Crystal & Symmetry & System & Theory & Result \\
\hline
cobalt nickel germanide (CoNi$_{3}$Ge$_{4}$) & No. 146 & - & DFT-PBEsol & ρ 8.788 g/cc; average distance from each atom to its closest neighbor 2.405 Å; cell parameter a 6.552 Å; cell length c 8.014 Å; mean distance d$_{avg}$ of the 13 nearest atoms from the Ge site 2.661 Å \\
indium(II) telluride & - & two-dimensional (2D) nanosheet & PBE+D4 & VBM depth below vacuum 5.08 eV \\